DFT results

Task: estimate the transition-state theory on rev-vdW-DF2//r2SCAN+rVV10 (no better than guessing on published processes) result for the initial uptake of MoOCl4 with no inhibitor on TiSi2(001) (C54, bare) vs. SiO2 (amorphous, 4.1 OH/nm²) (under 10 Pa of precursor) (remark: this method missed its lab check on sticking probabilities; first steps on ideal surfaces, not a film's selectivity; one patch of a glass that a learned potential made; the slab has a lower form; this approach missed its lab check on selectivity; uptake on TiSi2(001) may be too high).
Answer: log10 of the uptake rate on TiSi2(001) over that on SiO2 (250 °C) 2.3, log10 of the uptake rate on TiSi2(001) over that on SiO2 (400 °C) 2.9 and log10 of the uptake rate on TiSi2(001) over that on SiO2 (550 °C) 3.2